First-principles data

reaction Ir(MeCp)(cod)* + O* → Ir(cyclo[CCH2CH2CHCHCH2CH2CH])(MeCp)* + OH* on Ir(211), cod: 1,5-cyclooctadiene
functional: RPBE//rev-vdW-DF2
activation barrier from the separately adsorbed reactants: 2.26 eV

diamond cubic Si in #227, C–Bi complex (C_i–Bi_Si), charge +1, Cs symmetry, local vibrational mode: the 2nd highest of 3, mainly a stretch of Si-C
functional: PBEsol at r2SCAN's lattice
harmonic wavenumber (64-site cell, one k-point): 901 cm-1

amorphous Si3N4 with 4.3 NH2 and 4.3 NH per nm², reaction N-H* + MoO2Br2 → N-MoOBr2(OH)*, 1.16 nm² cell, gas at 10 Pa
functional: transition-state theory on rev-vdW-DF2//r2SCAN+rVV10
remark: this method missed its lab check on sticking probabilities; a lower path may exist; its edge-sharing tetrahedra may be unusually reactive; one patch of a glass that a learned potential made; the product can fall back, so it assumes a further step that takes 1 s; the product is barely a minimum; the slab has a lower form; with estimated vibrations
log10 of the net rate per site in s⁻¹, ignoring competing reactions (150 °C): -6.8
log10 of the net rate per site in s⁻¹, ignoring competing reactions (250 °C): -7.5
log10 of the net rate per site in s⁻¹, ignoring competing reactions (350 °C): -8.4
log10 of the net rate per site in s⁻¹, ignoring competing reactions (450 °C): -9.1

amorphous HfO2 surface at a coverage of 6.7 OH per nm², N atom (bonded to H and 2 C; donating an H bond to O) of intact adsorbed imidazole, at a coverage of 0.84/nm²
functional: PBEsol ΔSCF on r2SCAN+rVV10 geometries
remark: not checked against measurements; one small patch, and a learned potential made the glass
core-level N 1s binding-energy shift (relative to N bonded to H and 2 C in gaseous imidazole): -1.00 eV

La on Ti's site in a stack of monoclinic ZrO2(010) between TiN(001) electrodes with 5.5 more O per nm², site in the electrode's interface layer (interface 1), CN(N) = 5, CN(O) = 1, 9.2×10¹³ cm⁻²
functional: DFT (r2SCAN)
remark: one site in one model; not checked against measurements
formation energy at the electrode's Fermi level (against double hcp La and hcp Ti): 1.03 eV

gaseous GeI2, name: diiodogermylene
functional: CCSD(T)//ωB97X-D3(BJ)
remark: not checked against measurements
adiabatic ionization energy: 8.93 eV
adiabatic electron affinity: 1.90 eV

clean TiN(100), tricarbonyl(trimethylenemethane)ruthenium adsorbed, A = 1.16 nm² per cell
functional: transition-state theory on optB88-vdW//r2SCAN+rVV10
remark: not checked against measurements
Arrhenius activation energy of molecular desorption (250 °C): 1.20 eV
log10 of the rate constant of molecular desorption in s⁻¹ (150 °C): 5.0
log10 of the rate constant of molecular desorption in s⁻¹ (250 °C): 7.8
log10 of the rate constant of molecular desorption in s⁻¹ (350 °C): 9.6
log10 of the rate constant of molecular desorption in s⁻¹ (450 °C): 10.9

the reaction MoO2* → MoO* + O* on Si-terminated Mo3Si(110)
functional: rev-vdW-DF2
remark: this method puts whole depositions too far uphill
reaction energy (each species adsorbed separately): 0.81 eV

reaction Ni(tmeda)Cl2* → Ni(tmeda)Cl* + Cl* on Ni/Si-terminated NiSi(111), tmeda: tetramethylethylenediamine
functional: harmonic transition-state theory on RPBE//rev-vdW-DF2
remark: may be bound too weakly, as this method favours another spin; it probably has a faster way to split; further bonds break past the saddle
log10 of the forward rate constant in s⁻¹ (200 °C): 12.0
log10 of the forward rate constant in s⁻¹ (300 °C): 12.1
log10 of the forward rate constant in s⁻¹ (400 °C): 12.2
log10 of the backward rate constant in s⁻¹ (300 °C, per site at unit coverages): -2.6
log10 of the reaction probability per collision from the gas (300 °C): -1.1

amorphous In-Ga oxide (In:Ga = 1:2), O atom (neighbours Ga at 1.85 Å (which has 4 O), Ga at 1.90 Å (3 O), Ga at 1.93 Å (4 O); 2.2 Å from the defect) at an O vacancy (charge 0; the missing O was bonded to 4 Ga; nearest metals Ga at 1.8 Å, Ga at 2.1 Å, Ga at 2.3 Å, Ga at 2.3 Å and Ga at 3.2 Å)
functional: HSE06 ΔSCF on r2SCAN geometries
remark: not checked against measurements; a learned potential made the glass
core-level O 1s binding-energy shift (relative to its element's mean in the defect-free film): 0.59 eV

OH-covered Cu2O(100) (5.6 bridging OH per nm²), a model for native Cu oxide, reaction MoCl5 → MoCl4* + Cl*, A = 1.43 nm² per cell
functional: optB88-vdW//r2SCAN+rVV10
remark: not checked against measurements; the product is barely a minimum
reaction energy (from the separated reactants to the adsorbed products): -1.63 eV

HfO2 with the monoclinic P21/c structure, Y acceptors on 12.5% of the cation sublattice, O-site vacancies (3.12%) providing charge compensation, zero external stress, random alloy modelled by one Hf28Y4O62 SQS
functional: hybrid DFT (HSE06)
remark: not checked against measurements
shortest edge of the pseudocubic cell: 5.172 Å
middle edge of the pseudocubic cell: 5.198 Å
longest edge of the pseudocubic cell: 5.326 Å

bixbyite In2O3 in #206, B at the In position (B_In), Wyckoff position 24d, coordinated by 6 O at an average distance of 2.19 Å
functional: DD-RSH-CAM
distance from the B atom to its nearest neighbour, O (charge 0): 1.39 Å
displacement of the B atom from the lattice site (charge 0): 1.14 Å

gas-phase reaction Ta(NEt)(OiPr)3 → Ta(NEt)(OiPr)2 + OiPr
functional: a collision-limit estimate on ωB97M(2)//PBE0-D3(BJ)
remark: not checked against measurements
log10 of an upper bound on the high-pressure rate constant in s⁻¹ (200 °C): -32.8
log10 of an upper bound on the high-pressure rate constant in s⁻¹ (300 °C): -23.3
log10 of an upper bound on the high-pressure rate constant in s⁻¹ (400 °C): -16.7

Si44N62H26 model of a-SiN:H with 20% hydrogen content, one H2O molecule, in the ring of 9 Si and 9 N atoms forming one cell's bottleneck, centred 1.7 Å from the nearest atom of the undisturbed network, closest approach 1.36 Å (H to H)
functional: r2SCAN on r2SCAN+rVV10 geometries
remark: not checked against measurements; the glass is a bond-switching model; for the intact gas, which may also react with the glass
barrier to permeation (highest point of the easiest path through the glass, relative to the free gas): 0.44 eV
barrier to diffusion (highest point of the easiest path through the glass, relative to the lowest site): 0.94 eV

reactant complex of the gas-phase oxidative addition Rh(MeCp) + SiH2Cl2 → Rh(SiH2Cl)(MeCp)Cl, triplet multiplicity
functional: PBE0-D3(BJ)//ωB97X-D3(BJ)
remark: not checked against measurements
enthalpy at 298 K relative to the separated reactants: -149.6 kJ/mol

amorphous InGaZnO4 of low density (5.53 g/cm³), H atom (neighbours In at 2.11 Å (which has 5 O); nearest O at 1.98 and 2.65 Å) at interstitial H (charge 0; as H on metal; nearest metals In at 2.1 Å, In at 2.7 Å, In at 2.8 Å, Zn at 3.0 Å and In at 3.4 Å)
functional: HSE06 on r2SCAN geometries
remark: a learned potential made the glass; this form is never the stable one in HSE06
net s spin on the atom (in its PAW sphere): 0.256 electrons

tetragonal ordered PtCd0.5Zn0.5 in #123
functional: PBEsol + Boltzmann transport
remark: the same calculation in r2SCAN missed its lab check
electron mean free path at 295 K, as ρλ over the phonon-limited resistivity (along a): 34.5 nm
electron mean free path at 295 K, as ρλ over the phonon-limited resistivity (along c): 37.1 nm
current-weighted electron mean free path at 295 K (along a): 36.9 nm
current-weighted electron mean free path at 295 K (along c): 38.9 nm

In-Ga-Zn oxide (amorphous, 1:1:4 metal atomic ratio), Zn atom (neighbours O at 1.99, 2.00, 2.07 and 2.16 Å; H at 1.87 Å; nearest metal Zn at 2.99 Å; 1.87 Å from the defect) at an O vacancy holding two H (charge +1; as two H on metals; the missing O was bonded to 2 In and 2 Zn; nearest metals Zn at 2.0 Å, In at 2.0 Å, Zn at 2.2 Å, In at 2.9 Å and Ga at 3.0 Å)
functional: DFT (r2SCAN)
remark: a learned potential made the glass; the structure isn't a minimum in HSE06; this form is never the stable one in HSE06
net s spin on the atom (in its PAW sphere): -0.003 electrons
net p spin on the atom (in its PAW sphere): 0.009 electrons
net d spin on the atom (in its PAW sphere): 0.035 electrons

gaseous BiH2(OtBu)
functional: PBE0-D3(BJ)
dipole moment: 1.18 D
HOMO energy: -7.26 eV
calculated HOMO-LUMO gap: 6.19 eV
zero-point energy: 361.6 kJ/mol
standard entropy at 298 K: 401 J/(mol K)
harmonic wavenumber of the strongest infrared band: 1785 cm-1

first transition state in the aqueous cleavage of the Si-Si bond of Si(GeH3)2(OH)-SiH3 (a cluster model of SiGe) by HF, 3 further explicit waters, etchant at 1 mol/L, associative path; at this point: Si-F forms and 2 H transfers
functional: ωB97M-V/SMD//B3LYP-D4
Si-Si Wiberg bond order (bond to the leaving group): 0.94
intrinsic atomic orbital charge on the central Si: 0.79 e
intrinsic atomic orbital charge on the leaving Si: 0.35 e
Si-F Wiberg bond order (forming bond): 0.30

wurtzite AlN alloyed with Lu at 33.3% of the cation sites, (0001) film, -1% biaxial strain, Al32Lu16N48 SQS cell, homogeneous polarization switching via the h-BN-like structure
functional: r2SCAN+rVV10
volume per cation site (at the transition state): 22.21 Å³
c/a ratio (at the transition state): 1.456
calculated band gap (at the transition state): 1.91 eV

amorphous In-Ga-Zn oxide (In:Ga:Zn = 10:1:1), O atom (bonded to 3 In; 3.39 Å from the defect) at an O vacancy (charge +2; the missing O was bonded to 4 In; nearest metals In at 2.1 Å, In at 2.4 Å, In at 2.6 Å, In at 2.6 Å and Zn at 3.4 Å)
functional: LAK on r2SCAN geometries
remark: such values missed their lab check; a learned potential made the glass
quadrupole coupling C_Q of ¹⁷O: 4.13 MHz

single H substituting for one O in amorphous In–Ga oxide of composition In:Ga = 3:1, averaged over sites
functional: HISS + transition-state theory with r2SCAN prefactors
remark: a learned potential made the glass; not checked against measurements; in r2SCAN it would probably ionise first at some sites
log10 of the lowest-barrier hop's rate per second (charge +1, H moves among the metals, at 100 °C): -9.3
log10 of the lowest-barrier hop's rate per second (charge +1, H moves among the metals, at 250 °C): -2.9
log10 of the lowest-barrier hop's rate per second (charge +1, H moves among the metals, at 400 °C): 0.7